DFT results

## CsNdS2 [R-3m]
r2SCAN+SOC results
net magnetization: 0.75 μ_B/atom

## ZrCuGeAs [P4/nmm], Zn_Cu center, 1 in every 8 substituted
r²SCAN results
a: 3.715 angstrom
unit cell dimension c: 9.721 angstrom
⟨d⟩ from the doped site to its 8 NNs: 2.586 angstrom
lattice volume change on a per-atom basis: 0.731 %

## SnGe2Si7 [Imm2], Si_Sn^× center, 50-atom supercell, elemental reference states
DFT-LDA results
remark: doubtful: it includes the strain energy of another functional's geometry
formation energy E_f: -0.23 eV

## InHf5N4 [C2/m]
r²SCAN results
mean atomic volume: 14.1 Å³/atom

## NaNiO2 [Pmmn], (010) slab, 11.3 Å thick
optB88-vdW results
work function: 3.96 eV

## BaIrRhB2 [I-4m2]
r²SCAN results
DOS within ~0.4 eV of EF: 0.249 states/eV per atom

## NaLiMgCoF6 [R3]
MACE-MPA-0 (machine-learned potential) results
elastic stiffness coefficient c44: 36.13 GPa
highest Γ-point phonon frequency of the simulation cell: 465.2 cm^-1
energy of mixing ΔE_mix (reference states: Li2MgCoF6 and Na2MgCoF6, both in space group R3): 12.54 meV per atom
Poisson's ratio (Hill): 0.274
longitudinal sound velocity vl (polycrystalline): 5.894 km/s
shear sound speed (polycrystalline): 3.290 km/s

## K6Fe2O5 [Cm]
HSE results
a: 6.872 angstrom
lattice constant b: 11.47 angstrom
unit cell dimension c: 6.692 angstrom

## Mg7In2 [P-31m]
MACE-MPA-0 (machine-learned potential) results
mean atomic volume: 23.4 Å³/atom

## BaIrAs2 [Cmcm], (001) surface, 11.3 Å film
GGA-PBEsol results
DOS within ~0.2 eV of EF: 0.568 states/eV per atom

## Pb4SnSTe4 [Cm], (010) slab, 4.6 Å thick
HSE results
calculated lowest direct band-gap energy E_dir: 1.643 eV

## Hf2NbGa [P4/mmm], (110) slab, 7.3 Å thick
GGA-PBEsol results
work function: 4.47 eV

## AgInSn [F-43m], (110) surface, 9.3 Å film
HSE results
work function: 4.22 eV

## InAl5Sb6 [Pm], neutral Sb vacancy (site 5 of 6), 24-atom cell, from the pure elements
r2SCAN+rVV10 results
remark: doubtful: it includes the strain energy of another functional's geometry
formation energy E_f: 3.79 eV

## NbW3S8 [Pm]
r2SCAN+D3(BJ) results
a: 6.347 angstrom
lattice constant b: 3.217 angstrom
unit cell dimension c: 11.09 angstrom
D_calc: 6.871 g/cm^3
nearest-neighbor distance averaged over all atoms: 2.406 angstrom
β angle of the conventional unit cell: 106.0 degrees

## MgNiO3 [R-3], (0001) slab, 4.5 Å thick
HISS results
calculated band gap Eg: 4.03 eV

## Sr3TaGa2O9 [P-3m1], Si_Ga center, 1 in every 4 substituted
HSE results
ΔE_sub: -5.06 eV

## BaIn [Cmcm]
r²SCAN results
a: 8.248 angstrom
lattice constant b: 12.69 angstrom
unit cell dimension c: 5.567 angstrom
D_calc: 5.749 g/cm^3
nearest-neighbor distance averaged over all atoms: 3.401 angstrom
minimum distance between any two atoms: 3.272 angstrom

## Fr2NaTlF6 [Fm-3m], O_F center, 16.7% O-doped
TASK results
total spin magnetic moment of the cell: 0.999 μB
highest spin moment of any atom: 0.852 μB

## VCoNi3Si7 [Amm2]
BLYP results
DOS within ~0.4 eV of EF: 0.396 states/eV per atom

## Pt2CuIn [I4/mmm], (100) slab, 4.0 Å thick
r²SCAN results
nearest-neighbor distance averaged over all atoms: 2.662 angstrom
extent of the slab's atomic coordinates along the surface normal: 2.533 angstrom
minimum distance between any two atoms: 2.615 angstrom

## TiNb2Si3Ge3 [C2]
optB86b-vdW results
DOS within ~0.4 eV of EF: 0.308 states/eV per atom

## W2IrRh [P4/mmm], (110) slab, 7.7 Å thick
PET-OMat-S (machine-learned potential) results
surface energy per unit area: 3.11 J/m^2

## Mg2AgGaTe4 [I-42m], Sn substituting for Ga, 1 in 4
DFT-LDA results
calculated largest gap near EF: 0.607 eV
calculated occupied-unoccupied gap: 0.000 eV